Simulation summary

formula	symmetry	functional	formation energy from the elements [eV/atom]
MgAgLaSe₃	Pc	r2SCAN+rVV10	-1.47